{"formula": "1T-HfTe2", "sg": "P-3m1", "case": "I(Te), on 1 of 18 sublattice sites", "xc": "SCAN+rVV10", "density of states within about 0.4 eV of the Fermi level [states/eV per atom]": 0.271}
{"formula": "Na4InBr5", "case": "(100) film, about 14 Å thick ({310} on the underlying cubic axes)", "xc": "vdW-DF3-opt2", "electron affinity [eV]": 2.27}
{"formula": "Ir4MgSc5", "sg": "P4/mmm", "case": "(101) slab, 12.3 Å thin film", "xc": "r2SCAN+SOC", "work function [eV]": 3.72}
{"formula": "Co3CsO6", "sg": "C2/m", "case": "(010) slab, 8.4 Å thin film", "xc": "HISS", "largest spin moment on one atom [μB]": 2.293}
{"formula": "Ba2IrO4", "sg": "I4/mmm", "case": "(100) slab, 4.0 Å thin film", "xc": "LDA", "density of states within about 0.2 eV of the Fermi level [states/eV per atom]": 0.650}
{"formula": "H3Lu3Se2Te", "sg": "R32", "xc": "HSE", "volume [Å³/atom]": 16.6}
{"formula": "Al2InSb3", "sg": "Imm2", "xc": "PET-OMat-S (machine-learned potential)", "volume [Å³/atom]": 32.2}
{"formula": "BC4CuN4", "sg": "P-43m", "case": "Co(Cu), on 1 of 4 sublattice sites", "xc": "r²SCAN", "lattice constant a [Å]": 5.380, "mean distance from the doped site to its 4 nearest neighbours [Å]": 1.905, "change in volume per atom [%]": -0.289}
{"formula": "MoNb3Ta2", "sg": "Amm2", "xc": "r²SCAN", "volume [Å³/atom]": 17.6}
{"formula": "monoclinic Ga2S3", "case": "Sb(S) (site 1 of 3), on 1 of 24 sublattice sites", "xc": "r²SCAN", "substitution energy [eV]": 2.42}
{"formula": "MoN3W2", "sg": "P1", "case": "V(Mo)⁰, 36-atom host supercell, chemical potentials taken from the elemental phases", "xc": "MACE-MPA-0 (machine-learned potential)", "defect formation energy [eV]": 0.03}
{"formula": "BaPt4Si4", "sg": "I4/m", "case": "La substituting for Ba, 1 in 4", "xc": "OFR2", "remark": "doubtful: it includes the strain energy of another functional's geometry", "substitution energy [eV]": 0.04}
{"formula": "AuCu2Zn", "sg": "Pmmm", "case": "(110) surface, 17.4 Å film", "xc": "HSE", "density of states within about 0.2 eV of the Fermi level [states/eV per atom]": 0.243}
{"formula": "AlIr2W", "case": "(110) film, t ≈ 10 Å, outermost Al atoms replaced with Ag", "xc": "LDA", "density of states within about 0.2 eV of the Fermi level [states/eV per atom]": 0.588}
{"formula": "Ca2InIrN", "sg": "P4/mmm", "case": "Pt(Ir), on 1 of 6 sublattice sites", "xc": "r²SCAN", "density of states within about 0.4 eV of the Fermi level [states/eV per atom]": 0.446}
{"formula": "Al5Mo", "sg": "R-3c", "xc": "GGA-PBEsol", "density of states within about 0.4 eV of the Fermi level [states/eV per atom]": 0.274}
{"formula": "BeH2", "sg": "I-42d", "case": "F(i)⁰, 48-atom host supercell, chemical potentials taken from the elemental phases", "xc": "SevenNet-l3i5+D3(BJ) (machine-learned potential)", "defect formation energy [eV]": -3.88}
{"formula": "Nb4W3", "sg": "P1", "case": "neutral W vacancy (next to 9 Nb and 5 W), 35-atom cell", "xc": "BEEF-vdW", "density of states within about 0.4 eV of the Fermi level [states/eV per atom]": 0.861}
{"formula": "Cu3Ir", "sg": "P6_3/mmc", "case": "(10-10) slab, 9.0 Å thin film", "xc": "HSE", "calculated band gap [eV]": 0.00}
{"formula": "GeNbSi3Ti3", "sg": "Pm", "case": "V(Si)⁰ (site 2 of 3), 32-atom host supercell, chemical potentials taken from the elemental phases", "xc": "HSE", "remark": "doubtful: it includes the strain energy of another functional's geometry", "defect formation energy [eV]": 2.33}
{"formula": "Nb15Ta", "sg": "Cmmm", "case": "Ta(Nb)⁰ (site 2 of 7), 32-atom simulation cell", "xc": "r²SCAN", "density of states within about 0.4 eV of the Fermi level [states/eV per atom]": 1.381}
{"formula": "Al6Co2Ni3Ru", "sg": "Pmm2", "xc": "GGA-PBEsol", "density of states within about 0.4 eV of the Fermi level [states/eV per atom]": 0.435, "spin polarisation near the Fermi level [%]": 1.57, "shear modulus (Hill average) [GPa]": 97.70, "Young's modulus (Hill average) [GPa]": 249.2, "largest spin moment on one atom [μB]": 0.378, "Poisson's ratio (Hill average)": 0.276}
{"formula": "RuSiTi", "sg": "Pnma", "case": "(100) slab, 12.1 Å thin film", "xc": "LDA", "calculated band gap [eV]": 0.00}
{"formula": "Mo3Nb4V2", "sg": "P-3m1", "case": "(10-10) slab, 7.8 Å thin film", "xc": "GGA-PBEsol", "surface energy [J/m2]": 2.96}